First-principles data

1. Ni$_5$SiP [P4/mmm, #123]: LDA average volume per atom 11 Å3/atom
2. Ni$_3$Au$_2$Bi [P-6m2, #187]: HISS (remark: without LO-TO splitting) maximum zone-center phonon frequency (no LO-TO splitting) 248 cm⁻¹
3. ordered Mg$_{0.5}$Zn$_{0.5}$O [Cm, #8]: optB88-vdW E$_{form}$ -2.4 eV per atom
4. BeHg$_4$Se$_5$ [I-4, #82]: r2SCAN (remark: doubtful: the gap is so narrow that the bands may be crossed or inverted) calculated band-gap energy 0.1 eV
5. Ag2ZnGeS4 [Pc]: PBEsol average volume per atom 21 Å3/atom
6. AuMgBi [C2/m], on the lattice of AgMgBi: r2SCAN density of states within about 0.2 eV of the Fermi energy 0.330 states/eV per atom
7. WRu$_5$Si$_4$ [P4/mmm, #123]: HSE06 E$_{form}$ -0.7 eV per atom
8. Co$_2$Ir [P-6m2, #187]: r2SCAN (remark: not the ground state; doubtful; without LO-TO splitting) maximum zone-center phonon frequency (no LO-TO splitting) 279 cm⁻¹